InGaAs2 (I-42d), (102) surface | r2SCAN+rVV10 | surface energy 0.8 J/m²
BaPt₅ (P6/mmm, No. 191), (213̄0) surface | r2SCAN | surface energy 1.5 J/m²
Al₂CTa₃ (P4₁32, No. 213), (211) surface | r2SCAN | surface energy 2.7 J/m²
Mn₃Ni₁₁O₁₆ (C2/m, No. 12), (111) surface | r2SCAN+U | surface energy 1.1 J/m²
Ba8Ga3 (C2/m), (201) surface | r2SCAN+rVV10 | surface energy 0.5 J/m²
BiKTe₂ (R3̄m, No. 166), (101̄4) surface | r2SCAN+rVV10 | surface energy 0.3 J/m²
CuMg₂O₃ (P4/nmm, No. 129), (110) surface | r2SCAN+U+rVV10 | surface energy 1.1 J/m²
Ag₂CdGeS₄ (I4̄, No. 82), (103) surface | r2SCAN+rVV10 | surface energy 0.6 J/m²
As₄CdMg (F222, No. 22), (315) surface | r2SCAN (remark: may be polar) | surface energy 0.6 J/m²
GaGeSe₄ (I4̄2m, No. 121), (110) surface | r2SCAN+rVV10 | surface energy 0.2 J/m²
orthorhombic BCr, (010) surface | r2SCAN | surface energy 2.9 J/m²
Na16W7TeO32 (P-43m), (100) surface | r2SCAN | surface energy 0.5 J/m²
Lu₂O₄S₅ThZn₄ (I4̄m2, No. 119), (001) surface | r2SCAN (remark: may be polar) | surface energy 2.4 J/m²
LiNi2Si2 (I4/mmm), (114) surface, no spin | PBEsol | surface energy 1.3 J/m²
FO₂V (P2₁/c, No. 14), (100) surface | r2SCAN+rVV10 | surface energy 0.2 J/m²
N₂TiZn (P2₁, No. 4), (101) surface | r2SCAN+rVV10 | surface energy 1.9 J/m²
MgO₆PdY₂ (P2₁/c, No. 14), (010) surface | r2SCAN | surface energy 1.8 J/m²
Ac3Cu4Si4 (Immm), (114) surface | r2SCAN | surface energy 1.0 J/m²
Al₂Te₃ (Cc, No. 9), (100) surface | r2SCAN+rVV10 (remark: may be polar) | surface energy 0.5 J/m²
KBa4GaAs2Te3 (P21/c), (010) surface | r2SCAN+rVV10 | surface energy 0.5 J/m²
La11Rh4In9 (Cmmm), (110) surface | r2SCAN | surface energy 0.8 J/m²
Ca₉Ge₂S₈ (P2, No. 3), (101) surface | r2SCAN | surface energy 0.5 J/m²
PbCu8Si3Se12 (P1), (01-1) surface | r2SCAN | surface energy 0.3 J/m²
Cd₄S₃Se (Pmn2₁, No. 31), (230) surface | r2SCAN+rVV10 | surface energy 0.5 J/m²
CuGdHg₁₀S₈Se₄ (P1, No. 1), (11̄0) surface | r2SCAN+rVV10 | surface energy 0.4 J/m²
Al₄NdO₂₄Sr₇Ta₄ (P4̄3m, No. 215), (100) surface | r2SCAN | surface energy 1.4 J/m²
Cu2Ta4O11 (C2/c), (11-1) surface | r2SCAN | surface energy 1.1 J/m²
CuMn₂NiS₄ (I4̄2m, No. 121), (112) surface | r2SCAN | surface energy 0.6 J/m²
CdCu₂Ge₅S₁₂ (I4̄, No. 82), (107) surface | r2SCAN (remark: may be polar) | surface energy 0.6 J/m²
Li6CuAl2 (R-3m), (10-10) surface | r2SCAN | surface energy 0.9 J/m²
Ba2SbF (R-3m), (10-11) surface | r2SCAN+rVV10 (remark: perhaps lowered by a distortion) | surface energy 0.5 J/m²
GdDy3Ni4 (Pm), (100) surface | r2SCAN | surface energy 1.3 J/m²